Calculated properties

[r2SCAN] V3GaC2 (P63/mmc): interband contribution to ε2 at 3 eV = 22, interband contribution to ε2 at 5 eV = 13
[r²SCAN+rVV10] CaBi2Cu2O4Te2 (I4/mmm): modulus of the bismuth nuclear quadrupole coupling e²Qq/h = 278 MHz, highest NQR transition frequency for Bi = 46.3 MHz, EFG tensor eigenvalue Vzz for Cu = 1.22 ×10²¹ V/m², quadrupole asymmetry parameter for copper = 0.00, modulus of the copper nuclear quadrupole coupling e²Qq/h = 6.47 MHz, highest NQR transition frequency for Cu = 3.24 MHz
[r²SCAN+U] Cu3Co3Te2O16 (P1): average Cu Bader charge = 1.42 e, average Co Bader charge = 1.62 e, average Te Bader charge = 3.35 e, average O Bader charge = -0.99 e
[r2SCAN] BaEuSn (Pnma): EFG tensor eigenvalue Vzz for Ba = 6.55 ×10²¹ V/m², quadrupole asymmetry parameter for barium = 0.47, modulus of the barium nuclear quadrupole coupling e²Qq/h = 37.4 MHz, highest NQR transition frequency for Ba = 19.4 MHz, EFG tensor eigenvalue Vzz for Eu = 2.92 ×10²¹ V/m², quadrupole asymmetry parameter for europium = 0.08